Simulation summary

Task: estimate the MACE-MPA-0 (machine-learned potential) result for a two-dimensional (2D) nanosheet of MnCo2Se6 (C2/m) (1-layer) (remark: doubtful: it includes the strain energy of another functional's geometry).
Answer: formation energy -0.33 eV/atom

Q: What does hybrid DFT (HSE06) give for ZrTi3Nb3 (P21/m) (remark: doubtful: it includes the strain energy of another functional's geometry)?
A: The formation energy is 0.10 eV/atom.

Task: estimate the DFT (LDA) result for ordered Fe2Ga0.5Al2.5 (P4/mmm) (remark: doubtful: it includes the strain energy of another functional's geometry).
Answer: formation energy -0.26 eV/atom

Task: estimate the DFT (r2SCAN) result for Ba2AlBiO6 (Fm-3m).
Answer: formation energy -2.49 eV/atom

Q: What does DFT (LDA) give for MoIr (P4/mmm) (remark: doubtful: it includes the strain energy of another functional's geometry)?
A: The formation energy is -0.31 eV/atom.

Task: estimate the vdW-DF3-opt1 result for PbSiGe6 (I-4) (remark: doubtful: it includes the strain energy of another functional's geometry).
Answer: formation energy 0.11 eV/atom

Q: What does TM give for Pb5SnS3Se3 (P3m1) (remark: doubtful: it includes the strain energy of another functional's geometry)?
A: The formation energy is -0.55 eV/atom.

Task: estimate the DFT (r2SCAN) result for Bi6O8S (R-3).
Answer: formation energy -1.18 eV/atom

Task: estimate the DFT (r2SCAN) result for tetragonal YLF.
Answer: formation energy -4.06 eV/atom

Task: estimate the DFT (LDA) result for CuP4 (P21/c) (remark: doubtful: it includes the strain energy of another functional's geometry).
Answer: formation energy -0.05 eV/atom

Task: estimate the DFT (PBEsol) result for Mg2MoWN4 (C2/m).
Answer: formation energy -1.09 eV/atom

Task: estimate the vdW-DF3-opt2 result for HfCu2 (P6/mmm) (remark: doubtful: it includes the strain energy of another functional's geometry).
Answer: formation energy -0.18 eV/atom

Q: What does DFT (r2SCAN) give for K4FeOsRu2O12 (R3m)?
A: The formation energy is -1.44 eV/atom.

Q: What does MS0 give for VPdTe4 (Cm) (remark: doubtful: it includes the strain energy of another functional's geometry)?
A: The formation energy is -0.35 eV/atom.

Task: estimate the DFT (r2SCAN) result for PdAuCu4Al6 (I4/mmm).
Answer: formation energy -0.32 eV/atom

Q: What does vdW-DF3-opt1 give for Ba3Au4 (Immm) (remark: doubtful: it includes the strain energy of another functional's geometry)?
A: The formation energy is -0.74 eV/atom.

Q: What does DFT (LDA) give for MgPbSe2 (R3m) (remark: doubtful: it includes the strain energy of another functional's geometry)?
A: The formation energy is -0.82 eV/atom.

Q: What does rSCAN give for KNa3OBr2 (Immm) (remark: doubtful: it includes the strain energy of another functional's geometry)?
A: The formation energy is -1.63 eV/atom.

Q: What does rVV10 give for VHf2Se4S2 (C2/m)?
A: The formation energy is -1.15 eV/atom.

Task: estimate the r2SCAN+D3(BJ) result for AgGaP2SeS5 (P1).
Answer: formation energy -0.43 eV/atom

Q: What does MACE-MPA-0+D3(BJ) (machine-learned potential) give for Y4Cu4O4SeS3 (I4mm)?
A: The formation energy is -2.11 eV/atom.

Q: What does r2SCAN+D3(BJ) give for Hf3ZrSeTe7 (Cm)?
A: The formation energy is -1.07 eV/atom.

Q: What does SevenNet-l3i5 (machine-learned potential) give for NiAu2In (I4/mmm)?
A: The formation energy is -0.10 eV/atom.

Task: estimate the rSCAN result for BeZn4Te5 (I-4) (remark: doubtful: it includes the strain energy of another functional's geometry).
Answer: formation energy -0.54 eV/atom